Computed values

Ti₂GaN MAX phase by r2SCAN meta-GGA => density ρ 5.78 g/cm3, decomposition energy (negative if stable) -41 meV atom⁻¹, cohesive energy (E_coh) 5.57 eV/atom, Fermi-level density of states 0.41 per eV per atom; vs observed: density 5.75 g/cm³ (hexagonal, calculated from lattice parameters)